DFT results

We ran RPBE molecular dynamics on one impact of a neutral 15 eV Ar atom on clean Si(100)-p(2×2) asymmetric-dimer surface after addition of 13.5 F/nm² (normal incidence, impact parameter 0.72 Å to F (1.0 Å above the top) and 1.81 Å to Si (0.2 Å below the top), slab at 0 K) (remark: not checked against measurements; one trajectory, not a mean) and found that its kinetic energy of the reflected argon atom is 1.20 eV and its scattered Ar energy normalized to its incident energy is 8.0 %.